Simulation summary

ordered CdSe0.5S0.5 [P3m1] | HISS | volume: 26.7 Å³ per atom
KB3S5 [P1], +1.2% uniaxial strain parallel to [010] | MACE-MPA-0 (machine-learned potential) | volume: 21.7 Å³ per atom